{"formula": "Ba2CrCl6", "sg": "P21/c", "xc": "r2SCAN+U+rVV10", "Cr magnetic moment [μ_B]": 3.43}
{"formula": "Cd3GeSe2F6", "sg": "C2/m, #12", "xc": "r2SCAN meta-GGA", "electron effective mass me* along the b direction [m0]": 0.28, "electron effective mass in a direction tilted 9 degrees from the perpendicular to the ab plane [m0]": 0.33, "electron effective mass in a direction tilted 9 degrees from the a axis [m0]": 0.39}
{"formula": "RuPt3", "sg": "P4/mmm", "xc": "r2SCAN meta-GGA", "CIE L*": 90, "CIELAB a*": 1, "b* coordinate in CIELAB colour space": 2, "CIELAB chroma C*": 2}
{"formula": "La2PdAg", "sg": "P21/m, #11", "xc": "r2SCAN meta-GGA", "optical dielectric constant (real part, 633 nm)": -3.6, "imaginary relative permittivity (2nk) at 633 nm": 12}